First-principles data

r2SCAN gives YPd6Ge (P4/mmm) an imaginary part of the dielectric constant due to interband transitions at 3 eV of 18 and an imaginary part of the dielectric constant due to interband transitions at 5 eV of 8.5.
r2SCAN gives Mg3InGa4 (Pmma) an imaginary part of the dielectric constant due to interband transitions at 3 eV of 7.8 and an imaginary part of the dielectric constant due to interband transitions at 5 eV of 1.5.
r2SCAN gives CuAu4Al2 (R-3m) an imaginary part of the dielectric constant due to interband transitions at 0.5 eV of 99, an imaginary part of the dielectric constant due to interband transitions at 0.75 eV of 104, an imaginary part of the dielectric constant due to interband transitions at 1 eV of 56, an imaginary part of the dielectric constant due to interband transitions at 1.25 eV of 27, an imaginary part of the dielectric constant due to interband transitions at 1.5 eV of 14 and an imaginary part of the dielectric constant due to interband transitions at 2 eV of 8.2.
r2SCAN gives SrAu4Si (Cmcm) an imaginary part of the dielectric constant due to interband transitions at 0.5 eV of 79, an imaginary part of the dielectric constant due to interband transitions at 0.75 eV of 66, an imaginary part of the dielectric constant due to interband transitions at 1 eV of 50, an imaginary part of the dielectric constant due to interband transitions at 1.25 eV of 43, an imaginary part of the dielectric constant due to interband transitions at 1.5 eV of 30 and an imaginary part of the dielectric constant due to interband transitions at 2 eV of 14.
r2SCAN predicts that Cr2MnCo (P4mm) has an imaginary part of the dielectric constant due to interband transitions at 3 eV of 28 and an imaginary part of the dielectric constant due to interband transitions at 5 eV of 8.7.
r2SCAN predicts that LaPd4CuGa2 (R-3m) has an imaginary part of the dielectric constant due to interband transitions at 0.5 eV of 92, an imaginary part of the dielectric constant due to interband transitions at 0.75 eV of 61, an imaginary part of the dielectric constant due to interband transitions at 1 eV of 39, an imaginary part of the dielectric constant due to interband transitions at 1.25 eV of 33, an imaginary part of the dielectric constant due to interband transitions at 1.5 eV of 20 and an imaginary part of the dielectric constant due to interband transitions at 2 eV of 11.
r2SCAN gives RuRhAl2 (Fm-3m) an imaginary part of the dielectric constant due to interband transitions at 0.5 eV of 28, an imaginary part of the dielectric constant due to interband transitions at 0.75 eV of 11, an imaginary part of the dielectric constant due to interband transitions at 1 eV of 5.4, an imaginary part of the dielectric constant due to interband transitions at 1.25 eV of 4.2, an imaginary part of the dielectric constant due to interband transitions at 1.5 eV of 5.0 and an imaginary part of the dielectric constant due to interband transitions at 2 eV of 9.0.
r2SCAN predicts that AcIrBeN (P4/nmm) has an imaginary part of the dielectric constant due to interband transitions at 3 eV of 7.7 and an imaginary part of the dielectric constant due to interband transitions at 5 eV of 4.8.
r2SCAN gives Pt8In2As (P4/mmm) an imaginary part of the dielectric constant due to interband transitions at 0.5 eV of 37, an imaginary part of the dielectric constant due to interband transitions at 0.75 eV of 27, an imaginary part of the dielectric constant due to interband transitions at 1 eV of 35, an imaginary part of the dielectric constant due to interband transitions at 1.25 eV of 39, an imaginary part of the dielectric constant due to interband transitions at 1.5 eV of 54 and an imaginary part of the dielectric constant due to interband transitions at 2 eV of 34.
r2SCAN predicts that Mg9In4 (I4/m) has an imaginary part of the dielectric constant due to interband transitions at 3 eV of 5.2 and an imaginary part of the dielectric constant due to interband transitions at 5 eV of 1.0.
r2SCAN+rVV10 predicts that La2AuSb (Cmcm) has an imaginary part of the dielectric constant due to interband transitions at 3 eV of 9.5 and an imaginary part of the dielectric constant due to interband transitions at 5 eV of 8.2.
r2SCAN gives TiNb2 (I4/mmm) an imaginary part of the dielectric constant due to interband transitions at 3 eV of 16 and an imaginary part of the dielectric constant due to interband transitions at 5 eV of 15.
r2SCAN predicts that Mg2PdCu (P4/mmm) has an imaginary part of the dielectric constant due to interband transitions at 3 eV of 5.5 and an imaginary part of the dielectric constant due to interband transitions at 5 eV of 4.0.
r2SCAN predicts that WCrFeAl (F-43m) has an imaginary part of the dielectric constant due to interband transitions at 3 eV of 30 and an imaginary part of the dielectric constant due to interband transitions at 5 eV of 9.6.
r2SCAN predicts that Mg2ZrSn (P4/mmm) has an imaginary part of the dielectric constant due to interband transitions at 3 eV of 13 and an imaginary part of the dielectric constant due to interband transitions at 5 eV of 11.
r2SCAN predicts that AgPdSe4 (P2/m) has an imaginary part of the dielectric constant due to interband transitions at 0.5 eV of 19, an imaginary part of the dielectric constant due to interband transitions at 0.75 eV of 20, an imaginary part of the dielectric constant due to interband transitions at 1 eV of 29, an imaginary part of the dielectric constant due to interband transitions at 1.25 eV of 26, an imaginary part of the dielectric constant due to interband transitions at 1.5 eV of 19 and an imaginary part of the dielectric constant due to interband transitions at 2 eV of 15.
r2SCAN predicts that Zr6NbAu (I4/mmm) has an imaginary part of the dielectric constant due to interband transitions at 0.5 eV of 116, an imaginary part of the dielectric constant due to interband transitions at 0.75 eV of 82, an imaginary part of the dielectric constant due to interband transitions at 1 eV of 44, an imaginary part of the dielectric constant due to interband transitions at 1.25 eV of 35, an imaginary part of the dielectric constant due to interband transitions at 1.5 eV of 30 and an imaginary part of the dielectric constant due to interband transitions at 2 eV of 27.
r2SCAN gives MoCrAl (I4mm) an imaginary part of the dielectric constant due to interband transitions at 0.5 eV of 24, an imaginary part of the dielectric constant due to interband transitions at 0.75 eV of 25, an imaginary part of the dielectric constant due to interband transitions at 1 eV of 27, an imaginary part of the dielectric constant due to interband transitions at 1.25 eV of 28, an imaginary part of the dielectric constant due to interband transitions at 1.5 eV of 29 and an imaginary part of the dielectric constant due to interband transitions at 2 eV of 29.
r2SCAN predicts that Ni6SbAs (P4/mmm) has an imaginary part of the dielectric constant due to interband transitions at 3 eV of 10 and an imaginary part of the dielectric constant due to interband transitions at 5 eV of 8.0.
r2SCAN gives ScTiNiCu (F-43m) an imaginary part of the dielectric constant due to interband transitions at 3 eV of 12 and an imaginary part of the dielectric constant due to interband transitions at 5 eV of 11.
r2SCAN predicts that Zn2Ga3Sn (Cmcm) has an imaginary part of the dielectric constant due to interband transitions at 3 eV of 8.3 and an imaginary part of the dielectric constant due to interband transitions at 5 eV of 1.7.
r2SCAN predicts that Sr3Ga4Al7 (C2/m) has an imaginary part of the dielectric constant due to interband transitions at 3 eV of 17 and an imaginary part of the dielectric constant due to interband transitions at 5 eV of 4.3.
r2SCAN gives SrPt3Ge2 (P6/mmm) an imaginary part of the dielectric constant due to interband transitions at 3 eV of 7.9 and an imaginary part of the dielectric constant due to interband transitions at 5 eV of 6.9.
r2SCAN gives Mg2Zn3Al (R-3m) an imaginary part of the dielectric constant due to interband transitions at 0.5 eV of 125, an imaginary part of the dielectric constant due to interband transitions at 0.75 eV of 112, an imaginary part of the dielectric constant due to interband transitions at 1 eV of 79, an imaginary part of the dielectric constant due to interband transitions at 1.25 eV of 48, an imaginary part of the dielectric constant due to interband transitions at 1.5 eV of 44 and an imaginary part of the dielectric constant due to interband transitions at 2 eV of 26.
r2SCAN predicts that cubic PrH2 has an imaginary part of the dielectric constant due to interband transitions at 0.5 eV of 0.00, an imaginary part of the dielectric constant due to interband transitions at 0.75 eV of 0.00, an imaginary part of the dielectric constant due to interband transitions at 1 eV of 0.00, an imaginary part of the dielectric constant due to interband transitions at 1.25 eV of 0.00, an imaginary part of the dielectric constant due to interband transitions at 1.5 eV of 0.00 and an imaginary part of the dielectric constant due to interband transitions at 2 eV of 3.3.
r2SCAN gives ScMgZn (P6_3/mmc) an imaginary part of the dielectric constant due to interband transitions at 3 eV of 9.9 and an imaginary part of the dielectric constant due to interband transitions at 5 eV of 8.5.
r2SCAN predicts that Li3TiPt4 (I4/mmm) has an imaginary part of the dielectric constant due to interband transitions at 0.5 eV of 47, an imaginary part of the dielectric constant due to interband transitions at 0.75 eV of 71, an imaginary part of the dielectric constant due to interband transitions at 1 eV of 77, an imaginary part of the dielectric constant due to interband transitions at 1.25 eV of 49, an imaginary part of the dielectric constant due to interband transitions at 1.5 eV of 33 and an imaginary part of the dielectric constant due to interband transitions at 2 eV of 19.
r2SCAN gives BaPdAuGe2 (P4/nmm) an imaginary part of the dielectric constant due to interband transitions at 0.5 eV of 69, an imaginary part of the dielectric constant due to interband transitions at 0.75 eV of 39, an imaginary part of the dielectric constant due to interband transitions at 1 eV of 26, an imaginary part of the dielectric constant due to interband transitions at 1.25 eV of 22, an imaginary part of the dielectric constant due to interband transitions at 1.5 eV of 22 and an imaginary part of the dielectric constant due to interband transitions at 2 eV of 13.
r2SCAN gives Pd5Pt6Zn (Immm) an imaginary part of the dielectric constant due to interband transitions at 3 eV of 11 and an imaginary part of the dielectric constant due to interband transitions at 5 eV of 4.4.
r2SCAN predicts that SrCaPd2Al4 (Amm2) has an imaginary part of the dielectric constant due to interband transitions at 3 eV of 9.7 and an imaginary part of the dielectric constant due to interband transitions at 5 eV of 3.9.
r2SCAN gives Ni2IrPt2 (R-3m) an imaginary part of the dielectric constant due to interband transitions at 0.5 eV of 111, an imaginary part of the dielectric constant due to interband transitions at 0.75 eV of 86, an imaginary part of the dielectric constant due to interband transitions at 1 eV of 65, an imaginary part of the dielectric constant due to interband transitions at 1.25 eV of 53, an imaginary part of the dielectric constant due to interband transitions at 1.5 eV of 38 and an imaginary part of the dielectric constant due to interband transitions at 2 eV of 21.
r2SCAN predicts that Ta3Mo2Au (P4/mmm) has an imaginary part of the dielectric constant due to interband transitions at 3 eV of 19 and an imaginary part of the dielectric constant due to interband transitions at 5 eV of 15.